r²SCAN gives the (041) facet of orthorhombic IrPt4Cu9Ga2 (Cmmm) (remark: on (041), C next to Ir, H to Cu and Ir) a r2SCAN final-state (FS) energy of CH4 split into neighbouring adsorbates of -0.32 eV.
the study of a defect (r2SCAN, against HSE06's band edges) gives a La dopant on a Sr site in tetragonal BaSrZrO4 (P-421m) a defect formation enthalpy at mid-gap EF under the growth conditions most favourable to the defect of -1.90 eV.
r2SCAN+U predicts that LTT La2NiO4 has a total magnetic moment per atom of 0.00 μB/atom.
r²SCAN predicts that trigonal Zr4NbHgCdTlB8 (P31m) has an elongation of the equilibrium crystal habit of 1, a flatness of the Wulff polyhedron of 6.67, a proportion of the equilibrium particle surface occupied by the dominant facet type of 78 %, an average surface energy γ_avg of the Wulff particle of 0.71 J/m^2, a formation energy ΔEf for a 5 nm crystallite of -0.625 eV atom⁻¹ and a sphericity (Wulff construction) of 0.54.
r²SCAN predicts that the (311) facet of cubic Sc2CoGa (Fm-3m) has a surface energy per unit area of 1.86 J/m^2.
r²SCAN predicts that chalcopyrite-type BeSiP2 has a B0 of 100 GPa.
r2SCAN+U gives the (01-18) facet of rhombohedral Al3MoO6 (R32) a surface energy per unit area of 1.73 J/m^2.
r²SCAN gives Ag15AuHg3In5 (P-3m1) a volume of 18.9 A^3/atom.